Calculated properties

optB88-vdW predicts that MgSiBi2 [P4/mmm, no. 123] has a density of states within about 0.2 eV of the Fermi level of 0.527 states/eV per atom and a mean Fermi velocity of 8.860 10⁵ m/s.
DFT (PBEsol) predicts that Ta5CoSi2 [P-4m2] has a density of states within about 0.2 eV of the Fermi level of 0.668 states/eV per atom, a shear modulus (Hill average) of 86.03 GPa, a Young's modulus (Hill average) of 227.7 GPa, an elastic constant C11 of 382.0 GPa, an elastic constant C12 of 128.1 GPa and an elastic constant C13 of 117.2 GPa.
MS1 predicts that fluorite-type PtSn2 ((111) biaxial strain, ε = +0.75%) has a density of states within about 0.2 eV of the Fermi level of 0.320 states/eV per atom, a mean Fermi velocity of 9.001 10⁵ m/s, an energy relative to the unstrained cell of 1.278 meV/atom and a mean in-plane stress, positive in tension of 1.285 GPa.
AM05 predicts that RuPd2Pt6 [Immm, no. 71] (remark: doubtful) has a density of states within about 0.2 eV of the Fermi level of 1.897 states/eV per atom and a largest spin moment on one atom of 0.561 μB.
DFT (PBEsol) gives Zr8V [I4/mmm, no. 139] a density of states within about 0.2 eV of the Fermi level of 1.557 states/eV per atom.
DFT (r2SCAN) predicts that HfTi2Ta2N5 [R-3m, no. 166] (using the HfTi2Mo2N5 cell parameters) (remark: doubtful) has a density of states within about 0.2 eV of the Fermi level of 0.351 states/eV per atom.
DFT (r2SCAN) gives Pt5Cu [P4/mmm, no. 123] a density of states within about 0.2 eV of the Fermi level of 1.482 states/eV per atom.
optB86b-vdW predicts that Ba2Au3In4Ga [P-4m2, no. 115] ((100) biaxial strain, ε = -1.5%) has a density of states within about 0.2 eV of the Fermi level of 0.544 states/eV per atom.
HISS gives Sr2Au3Ag4 [Fmmm, no. 69] a density of states within about 0.2 eV of the Fermi level of 0.291 states/eV per atom.
MS-PBEl predicts that HfMo3C2N2 [C2/m] has a density of states within about 0.2 eV of the Fermi level of 0.227 states/eV per atom.
DFT (PBEsol) predicts that Ag [Im-3m] (+1.2% uniaxial strain along [001]) has a density of states within about 0.2 eV of the Fermi level of 0.278 states/eV per atom, a mean Fermi velocity of 13.78 10⁵ m/s, an energy relative to the unstrained cell of -1.392 meV/atom and a uniaxial stress, positive in tension of -1.397 GPa.
SCAN predicts that Hf2Zr2O [P4/mmm] has a density of states within about 0.2 eV of the Fermi level of 0.708 states/eV per atom.
vdW-DF-C09 gives Zr5Mo2 [I4/mmm, no. 139] (using the Nb5Mo2 cell parameters) a density of states within about 0.2 eV of the Fermi level of 1.322 states/eV per atom.
DFT (LDA) predicts that RbAuF4 [P4/mmm, no. 123] has a density of states within about 0.2 eV of the Fermi level of 0.158 states/eV per atom.
r2SCAN-L predicts that CoPt4 [I4/mmm, no. 139] has a density of states within about 0.2 eV of the Fermi level of 1.325 states/eV per atom, a spin polarisation near the Fermi level of -21.51 % and a largest spin moment on one atom of 2.063 μB.
TASK gives CuCo2Sn2 [Pmma] (+1.6% biaxial strain in the (100) plane) a density of states within about 0.2 eV of the Fermi level of 0.580 states/eV per atom, a spin polarisation near the Fermi level of -42.36 % and a largest spin moment on one atom of 1.156 μB.